Q: What does r2SCAN give for tetragonal Ni2IrAu (P4/mmm, No. 123)?
A: The largest spin moment within a sphere is 0.70 μB.